Calculated properties

## NpCu2Ge2 (I4/mmm)
DFT-r2SCAN results
near-Fermi-level density of states (DOS, window half-width ≈ 0.2 eV): 0.847 states/eV per atom
spin polarisation in the vicinity of the Fermi level: 73.18 %
maximum site-projected spin moment: 3.707 μ_B
experiment: ordered moment 1.2 μB (ThCr2Si2 type, for Np)

## ZrMoN2(0 1 0) slab (Pnma), 7.6-Å-thick slab
DFT-r2SCAN results
near-Fermi-level density of states (DOS, window half-width ≈ 0.2 eV): 0.398 states/eV per atom

## NiCuZnAl(1 1 0) slab (F-43m), 6.1-Å-thick slab
DFT-PBEsol results
near-Fermi-level density of states (DOS, window half-width ≈ 0.2 eV): 0.416 states/eV per atom

## La2AlSi(1 0 0) slab (P21/m), 5.8-Å-thick slab
DFT-PBEsol results
near-Fermi-level density of states (DOS, window half-width ≈ 0.2 eV): 1.300 states/eV per atom

## SrCrNiP2 (I-4m2)
optB86b-vdW+SOC results
near-Fermi-level density of states (DOS, window half-width ≈ 0.2 eV): 0.618 states/eV per atom

## CaAu2Al(1 0 0) slab (Pnma), 11.2-Å-thick slab
DFT-PBEsol results
near-Fermi-level density of states (DOS, window half-width ≈ 0.2 eV): 0.505 states/eV per atom

## IrPd8 (I4/mmm), (001) surface, 7.7 Å film
BLYP results
near-Fermi-level density of states (DOS, window half-width ≈ 0.2 eV): 1.988 states/eV per atom

## Ni5Cu(1 0 1) slab (P4/mmm), 9.6-Å-thick slab
DFT (LDA) results
near-Fermi-level density of states (DOS, window half-width ≈ 0.2 eV): 1.641 states/eV per atom
spin polarisation in the vicinity of the Fermi level: -76.74 %
maximum site-projected spin moment: 0.692 μ_B